DFT results

## perovskite SrZrO3 with 1 Y_Zr and 1 Ta_Zr substitutions in 8 formula units, stress-free P-1 structure, most stable ordering found, pseudocubic frame with a ≤ b ≤ c
GGA-PBEsol results
remark: the same calculation in r2SCAN+rVV10 missed its lab check
soft-mode frequency along a: 76 cm-1
soft-mode frequency along b: 88 cm-1
soft-mode frequency along c: 147 cm-1
soft-mode share of the ionic permittivity along a: 0.11
soft-mode share of the ionic permittivity along b: 0.19
soft-mode share of the ionic permittivity along c: 0.12

## periodic (111) heterostructure of alternating CaTiO3 and CaZrO3 perovskite layers, 3/1 cation-plane sequence, zero-stress P21/c structure, pseudocubic axis convention a ≤ b ≤ c
GGA-PBEsol results
remark: the same calculation in r2SCAN+rVV10 missed its lab check
soft-mode frequency along a: 95 cm-1
soft-mode frequency along b: 86 cm-1
soft-mode frequency along c: 86 cm-1
soft-mode share of the ionic permittivity along a: 0.21
soft-mode share of the ionic permittivity along b: 0.15
soft-mode share of the ionic permittivity along c: 0.15

## KTaO3 crystallized in a perovskite lattice, (110) film at +2% biaxial strain, space group Cmm2, pseudocubic axes a ≤ b
GGA-PBEsol results
remark: the same calculation in r2SCAN+rVV10 missed its lab check; the cell is polar, so this may be a frozen ferroelectric's response; r2SCAN+rVV10 missed a lab check of how strain shifts anatase's soft mode; the soft mode is very sensitive to the pseudopotentials
soft-mode frequency along a: 75 cm-1
soft-mode frequency along b: 75 cm-1
soft-mode frequency along c: 215 cm-1
soft-mode share of the ionic permittivity along a: 0.60
soft-mode share of the ionic permittivity along b: 0.60
soft-mode share of the ionic permittivity along c: 0.91

## perovskite BaTiO3 with 4 La for Ba and 4 Sc for Ti in 8 formula units, one quasi-random cell, stress-free, space group Cc, pseudocubic axes a ≤ b ≤ c
DFT-LDA results
remark: the same calculation in r2SCAN+rVV10 missed its lab check; the cell is polar, so this may be a frozen ferroelectric's response
soft-mode frequency along a: 146 cm-1
soft-mode frequency along b: 146 cm-1
soft-mode frequency along c: 78 cm-1
soft-mode share of the ionic permittivity along a: 0.11
soft-mode share of the ionic permittivity along b: 0.11
soft-mode share of the ionic permittivity along c: 0.15

## perovskite SrTiO3:Hf (5 Hf_Ti per 8 f.u.), one SQS supercell relaxed to zero stress, P1 symmetry, pseudocubic a ≤ b ≤ c
DFT-LDA results
remark: the same calculation in r2SCAN+rVV10 missed its lab check; the cell is polar, so this may be a frozen ferroelectric's response; omits the quantum motion that keeps real SrTiO3 non-polar
soft-mode frequency along a: 157 cm-1

## periodic (110) heterostructure of alternating BaTiO3 and BaZrO3 perovskite layers, 2 and 2 cation planes in turn, stress-free, space group Pma2, pseudocubic axes a ≤ b
GGA-PBEsol results
remark: the same calculation in r2SCAN+rVV10 missed its lab check; the cell is polar, so this may be a frozen ferroelectric's response
soft-mode frequency along a: 94 cm-1
soft-mode frequency along b: 94 cm-1
soft-mode frequency along c: 126 cm-1
soft-mode share of the ionic permittivity along a: 0.15
soft-mode share of the ionic permittivity along b: 0.15
soft-mode share of the ionic permittivity along c: 0.41

## perovskite CaTiO3 with 2 Na for Ca and 2 Ta for Ti in 8 formula units, one quasi-random cell, stress-free, space group P1, pseudocubic axes a ≤ b ≤ c
DFT-LDA results
remark: the same calculation in r2SCAN+rVV10 missed its lab check; the perovskite cell's tilts and polarity may come from its cation order; the cell is polar, so this may be a frozen ferroelectric's response
soft-mode frequency along a: 81 cm-1
soft-mode frequency along b: 79 cm-1
soft-mode frequency along c: 116 cm-1
soft-mode share of the ionic permittivity along a: 0.31
soft-mode share of the ionic permittivity along b: 0.31
soft-mode share of the ionic permittivity along c: 0.09